First-principles data

crystal	system	functional	ECN of Sc	mean bond length of scandium atoms [Å]	ECN of Hf	mean bond length of hafnium atoms [Å]	ECN of Zr	mean bond length of zirconium atoms [Å]
monoclinic (P21/c) Hf0.5Zr0.5O2 with Sc on 12.5% of the cation sites and W on 6.25% of the cation sites	stress-free, one quasi-random Hf13Zr13Sc4W2O64 cell	r2SCAN+rVV10	6.6	2.149	6.7	2.124	6.6	2.134
Sc-doped monoclinic Hf0.75Zr0.25O2 (P21/c) with Sc on 12.5% of cation sites and charge-compensating vacancies on 3.12% of O sites	stress-free, one quasi-random Hf21Zr7Sc4O62 cell	r2SCAN+rVV10	6.1	2.121	6.5	2.117	6.6	2.140